Simulation summary

| Formula | System | Functional | Remark | Core-level As 3d binding-energy shift (relative to the perfect crystal) [eV] |
|---|---|---|---|---|
| zinc blende GaAs | Ge substitutional on As (Ge_As), charge -1, atom: As with 4 Ga at 2.44 to 2.47 Å, 4.0 Å from the defect | HSE06 ΔSCF on r²SCAN geometries | such values missed their lab check; one k-point can split like atoms by about 0.3 eV | -0.29 |